First-principles data

dissociative electron attachment to gas-phase Ti(NH2)4 producing Ti(NH2)3⁻ and NH2 by PBE0-D3(BJ)//ωB97X-D3(BJ) (remark: not checked against measurements; a ground state's spin is unsure) -> thermodynamic threshold energy at 0 K 3.73 eV
clean TiSi2(001) with the C54 structure, tetrakis(dimethylamido)hafnium adsorbed on a full inhibitor layer of aniline (bound by aniline → C6H6N* + H*; 4.5 per nm²), less one molecule per cell,, surface cell area 1.57 nm² by transition-state theory on r2SCAN+rVV10 (remark: not checked against measurements; other bonds change too; the slab has a lower form; with estimated vibrations) -> Arrhenius activation energy for molecular desorption (250 °C) 0.79 eV, log₁₀ of the Arrhenius prefactor for desorption of the intact molecule, in s⁻¹, at 250 °C 19.1, log10 of the rate constant for non-dissociative desorption in s⁻¹ at 150 °C 9.6, log10 of the rate constant for non-dissociative desorption in s⁻¹ at 250 °C 11.5, log10 of the rate constant for non-dissociative desorption in s⁻¹ at 350 °C 12.7